Simulation summary

We ran PBEsol+U on spinel CdCr2S4 (Fd-3m) (spins alternating (001) planes) (remark: doubtful: it includes the strain energy of another functional's geometry) and found that its energy relative to the ferromagnetic start is 61.08 meV per Cr atom.